Computed values

thermal atomic layer deposition of CoSi from CoCl$_2$, followed by SiCl$_4$ and then H$_2$, on the mixed Co/Si-terminated CoSi(100) surface, doses: 10 Pa for 2 s then 100 Pa for 10 s then 100 Pa for 10 s, with 5 s purges by a mean-field microkinetic model on rev-vdW-DF2 (worse than guessing on published processes) (remark: this model missed its lab check; growth from the precursor alone may be false; some by-products' volatility is assumed; whether it grows is reversed if a metal atom can join or leave the film with one halogen; self-limited growth, off the film's composition) → net number of Co atoms deposited per unit area per cycle at 300 °C 3.9 atoms/nm², net number of Si atoms deposited per unit area per cycle at 300 °C 0.012 atoms/nm²
PdSi (Pnma, No. 62), interstitial Pd (Pd$_{i}$) by DFT (r2SCAN) → relaxation volume V$_{rel}$ calculated with a supercell of 192 lattice sites 20.0 Å³, shortest defect–Si distance 2.28 Å, Bader charge of the Pd defect atom -1.15 e
gas-phase bond fission of BFCl yielding BF + Cl by r²SCAN-D4//ωB97X-D3(BJ) (remark: not checked against measurements) → bond dissociation energy (BDE) at 0 K 3.30 eV
amorphous InGaZnO4 of low density (5.53 g/cm³), In atom (with a share of the trapped electrons; neighbours O at 2.11 and 2.26 Å; nearest metal Ga at 2.91 Å; 2.31 Å from the defect) at an O vacancy holding one H (charge -1; as H on metal; the missing O was bonded to 1 In, 1 Ga and 2 Zn; nearest metals Zn at 1.9 Å, Ga at 1.9 Å, In at 2.3 Å, Zn at 2.4 Å and Ga at 3.5 Å) by r²SCAN ΔSCF (remark: not checked against measurements; a learned potential made the glass; it may ionize in a larger cell; metals trap two of the electrons, and in HSE06 such forms are almost never as stable as charge +1; without the cell's charged background, about 0.2 eV higher per unit of positive charge) → ΔBE(In 3d) relative to the In mean in the defect-free film -0.49 eV
IrAl (Pm$\bar{3}$m, No. 221), Nb substituting for Al at the (110) antiphase boundary, R = 1/2[1$\bar{1}$1], after in-plane sliding away from the ideal structure by DFT (r2SCAN) → Bader charge of Nb at the site nearest the fault plane 1.55 e, d$_{min}$(Nb–X) at the site nearest the fault plane, X = any neighboring atom 2.559 Å, net atomic charge of Nb from Bader analysis, far from the fault 1.60 e, d$_{NN}$(Nb) far from the fault 2.627 Å, relaxation volume far from the fault 8.2 Å³
wurtzite GaN (P63mc), O on N's site by hybrid DFT (HSE06) (remark: this method missed its lab check) → maximum stable charge state, q$_{max}$ 1 e, lowest stable charge state 0.00 e
Si-Si bond hydrolysis (Si cluster model: Si(SiH$_3$)$_2$(OH)-SiH$_3$, assisting base: ethylenediamine, solvent: water), 3 additional explicit H₂O, etchant at 1 mol L⁻¹, associative reaction path by PBE0-D3(BJ)/SMD//B3LYP-D4 (remark: this method missed its lab check) → G$_{rel}$ of the reactant complex (RC) at 25 °C, with the infinitely separated reactants set to zero -5.1 kJ mol⁻¹, first transition-state free energy with respect to infinitely separated reactants (silicon–oxygen bond formation and hydrogen transfer, 25 °C) 40.1 kJ mol⁻¹, free energy of intermediate 1 (adduct) at 25 °C with respect to the separated reactants 28.9 kJ mol⁻¹, free energy of the second transition state (Si–Si bond breaking with hydrogen transfer) with respect to the isolated reactants at 25 °C 38.9 kJ mol⁻¹, G(INT2) − G(separated reactants) at 25 °C (bond broken, new group on the center) 19.9 kJ mol⁻¹, Gibbs energy ΔG of transition state 3 (hydrogen transfer step) with respect to infinitely separated reactants at 25 °C 25.7 kJ mol⁻¹
gas-phase bond fission of HfCl$_3$ yielding HfCl$_2$ + Cl by PBE0-D3(BJ)//ωB97X-D3(BJ) (remark: not checked against measurements) → bond dissociation energy (BDE) at 0 K 5.24 eV